Calculated properties

amorphous InGaZnO4 (cooled at 3 K/ps), Ga atom (bonded to 5 O; 3.47 Å from the defect) at an O vacancy holding two H (charge +2; as one H on metal and a hydroxyl; the missing O was bonded to 2 In, 1 Ga and 1 Zn; nearest metals Ga at 1.9 Å, Zn at 2.1 Å, In at 2.3 Å, In at 2.5 Å and Zn at 3.3 Å) | HSE06 on r2SCAN geometries (remark: such values missed their lab check; a learned potential made the glass) | C_Q (e²qQ/h) of ⁷¹Ga: 13.4 MHz